Simulation summary

r2SCAN + T-matrix and Boltzmann transport predicts that Ru on B's site in cubic BAs (F-43m) (charge +1, no free-carrier scattering) (remark: this method missed its lab check on dopants that give free carriers) has a threshold defect concentration (lowering the lattice thermal conductivity at 300 K by 10%) of 5.3e+17 cm⁻³ and a threshold defect concentration (lowering the lattice thermal conductivity at 300 K by 50%) of 5.9e+18 cm⁻³.